r2SCAN+rVV10 run on Sr2SiS4(011) surface (P21/m, No. 11) finished: surface energy = 0.5 J/m²
r2SCAN run on Al4GeO8(20-1) surface (C2/m, No. 12) finished: adsorption energy of H2O on a metal or metalloid ion = -1.60 eV, adsorption energy of NH3 on a metal or metalloid ion = -1.64 eV, adsorption energy of H2O on a metal or metalloid ion less that of NH3 = 0.04 eV
HSE06 run on CaZn4O5 (P3m1, No. 156) finished: calculated least direct gap = 1.99 eV
G0W0@r2SCAN run on CdBeS2 (Pna21) finished: calculated band gap by G0W0 = 4.07 eV